{"formula": "LiZr3O6", "sg": "Cm", "xc": "DFT (r2SCAN)", "density of states within about 0.2 eV of the Fermi level [states/eV per atom]": 0.357}
{"formula": "ZrNbMo2Cr4C4", "sg": "I4mm", "case": "at 7.5 GPa", "xc": "DFT (r2SCAN)", "lattice constant a [Å]": 4.375, "lattice constant c [Å]": 14.05, "density [g/cm³]": 7.806, "mean distance to the nearest neighbour [Å]": 1.997, "shortest distance from Zr to its first shell of neighbours [Å]": 2.188, "longest distance from Zr to its first shell of neighbours [Å]": 2.216}
{"formula": "AuCuSe", "sg": "Cmcm", "case": "cell parameters taken from AuCuS", "xc": "DFT (r2SCAN)", "density of states within about 0.2 eV of the Fermi level [states/eV per atom]": 0.071}
{"formula": "TiNi5", "sg": "Cmmm", "xc": "SevenNet-l3i5 (machine-learned potential)", "lowest optical phonon at the zone centre (negative if imaginary) [cm⁻¹]": 157.2}